DFT results

## gray As
PET-OMAD-S+D3(BJ) (machine-learned potential) results
elastic stiffness constant C44: 62.62 GPa
experiment: C44 = 22.6 GPa (α-As)

## MgCdZnO3 [P3m1]
SevenNet-l3i5 (machine-learned potential) results
elastic stiffness constant C44: 51.51 GPa

## ordered AlIn0.5Ga0.5O3 [R3, rhombohedral]
MACE-MPA-0+D3(BJ) (machine-learned potential) results
elastic stiffness constant C44: 97.16 GPa
maximum phonon frequency at Γ (simulation cell): 692.9 cm^-1
excess enthalpy over a mechanical mixture of R3 In3GaO6 and R3 Al3GaO6: 33.81 meV/atom
polycrystalline Poisson's ratio ν (Hill average): 0.279
longitudinal wave speed cL in a polycrystal: 7.743 km/s
polycrystalline transverse sound velocity: 4.285 km/s

## InAlO3 [R-3c, rhombohedral]
GGA-PBE results
elastic stiffness constant C44: 45.18 GPa
maximum phonon frequency at Γ (simulation cell): 797.1 cm^-1
polycrystalline Poisson's ratio ν (Hill average): 0.326
longitudinal wave speed cL in a polycrystal: 6.412 km/s
polycrystalline transverse sound velocity: 3.261 km/s
ΘD (elastic): 470.7 K

## Al2AsSb [P3m1]
PET-OMAD-S (machine-learned potential) results
elastic stiffness constant C44: 25.73 GPa

## Fe3Ni3O8 [R-3m]
CHGNet 0.3.0 (machine-learned potential) results
elastic stiffness constant C44: 25.47 GPa
polycrystalline Poisson's ratio ν (Hill average): 0.348
longitudinal wave speed cL in a polycrystal: 5.123 km/s
polycrystalline transverse sound velocity: 2.471 km/s
ΘD (elastic): 373.6 K

## ordered PbZr0.5Ti0.5O3 [P4/mmm, tetragonal]
r²SCAN results
elastic stiffness constant C44: 83.56 GPa
polycrystalline Poisson's ratio ν (Hill average): 0.280
longitudinal wave speed cL in a polycrystal: 6.152 km/s
polycrystalline transverse sound velocity: 3.404 km/s
ΘD (elastic): 477.7 K

## ordered Sn0.5Ge0.25Si0.25 [P3m1, trigonal]
GFN1-xTB (tight binding) results
elastic stiffness constant C44: 17.80 GPa

## KGaF4 [I-4m2, tetragonal]
PET-MAD-S 1.6 (machine-learned potential) results
elastic stiffness constant C44: 15.98 GPa
polycrystalline Poisson's ratio ν (Hill average): 0.272
longitudinal wave speed cL in a polycrystal: 3.863 km/s
polycrystalline transverse sound velocity: 2.162 km/s
ΘD (elastic): 286.2 K

## In4Ga4As4BiSb3 [R3m, rhombohedral]
GGA-PBEsol results
remark: doubtful
elastic stiffness constant C44: 22.85 GPa
polycrystalline Poisson's ratio ν (Hill average): 0.351
longitudinal wave speed cL in a polycrystal: 3.590 km/s
polycrystalline transverse sound velocity: 1.719 km/s
ΘD (elastic): 187.9 K

## MnFe2Ni9 [P-3m1, trigonal]
MACE-MPA-0 (machine-learned potential) results
elastic stiffness constant C44: 88.22 GPa
polycrystalline Poisson's ratio ν (Hill average): 0.289
longitudinal wave speed cL in a polycrystal: 6.306 km/s
polycrystalline transverse sound velocity: 3.436 km/s
ΘD (elastic): 509.2 K

## defect chalcopyrite CdGa2Se4
PET-OMAD-S (machine-learned potential) results
elastic stiffness constant C44: 28.68 GPa